DFT results

With HSE06 on r²SCAN geometries, we obtain for an O atom (bonded to 2 In and 2 Ga; 3.19 Å from the defect) at interstitial H (charge +1; as a hydroxyl; nearest metals In at 2.3 Å, Ga at 2.4 Å, In at 2.5 Å, Ga at 2.6 Å and Ga at 2.9 Å) in amorphous InGaZnO4 (a-InGaZnO4) (remark: such values missed their lab check; a learned potential made the glass) a ¹⁷O quadrupolar coupling constant C_Q of -1.36 MHz.